YAuSi (space group Pnma), (001) surface, 3.9 Å film; HSE06 (remark: doubtful: it includes the strain energy of another functional's geometry); specific surface energy: 1.46 J m⁻²
Ag11AuSn4 (space group Pm), far pair; rev-vdW-DF2 (remark: doubtful); DOS near EF (about ±0.4 eV): 0.291 states/eV per atom
tetragonal CaSi2, cadmium substitutional on calcium, on 1 of 18 sublattice sites; r2SCAN; unit cell dimension a: 4.260 Å; length of lattice vector c: 13.51 Å; average distance from the impurity site to the 12 nearest atoms: 3.165 Å; change in cell volume per atom: -0.108 %
Pt5Pd3 (space group R-3m, rhombohedral), gold substitutional on palladium, on 1 of 12 sublattice sites; PBEsol; unit cell dimension a: 5.515 Å; length of lattice vector c: 13.56 Å; average distance from the impurity site to the 12 nearest atoms: 2.779 Å; change in cell volume per atom: 0.528 %
ordered In0.375Ga0.25Al0.375As (space group Cm, monoclinic), tin substitutional on aluminum (site 1 of 3), on 1 of 9 sublattice sites; r2SCAN; theoretical maximum gap around the Fermi energy: 0.715 eV; theoretical energy of the lowest unoccupied state relative to the highest occupied state: 0.000 eV
Zr3CuAl3Ge2 (space group P-62m, hexagonal), gallium substitutional on germanium, on 1 of 6 sublattice sites; PET-OMAD-S (machine-learned potential); substitutional energy: 0.14 eV
Y3Sc7, thin film exposing the (100) face, slab thickness ca. 8 Å, Miller indices {110} in the underlying cubic lattice, Zr substitution at the outermost Sc positions; PBEsol; DOS near EF (about ±0.2 eV): 1.766 states/eV per atom
Ti2Fe (space group I4/mmm, tetragonal); PBEsol; incompressibility: 165 GPa